DFT results

compound & functional & remark & result \\
\hline
TiSi2 (001) (Fddd)/rhombohedral AlF3 (0001) interface & r²SCAN+rVV10 & this method failed a lab check: work of separation & work of separation 1.12 J/m² \\
film of Pd (111) on Ti5Si3 (10−10) & r²SCAN+rVV10 & this method failed its lab check & work of separation 4.83 J/m²; work of adhesion (at most twice the metal's surface energy) 3.78 J/m²; contact angle 0 degrees \\
cubic InSb (110)/orthorhombic YF3 (111) interface & r²SCAN+rVV10 & - & work of separation 0.48 J/m²; shortest distance across 2.42 Å; interface dipole 0.06 eV \\
I-42d CuInTe2(110) on F-43m InAs(110) & r²SCAN+rVV10 & - & work of separation 1.14 J/m²; shortest distance across 2.34 Å; interface dipole 0.04 eV \\